First-principles data

Cu₂SiTe₃ in Imm2, no. 44 / r2SCAN / magnetic moment 0.0 μB per atom
KZn4SnAs2 in P-6m2 / r2SCAN / magnetic moment 0.0 μB per atom
Al₂Ge₂Te₅ in P-3m1, no. 164 / r2SCAN+rVV10 / magnetic moment 0.0 μB per atom
RbBr3 in C2/m / r2SCAN / magnetic moment 0.0 μB per atom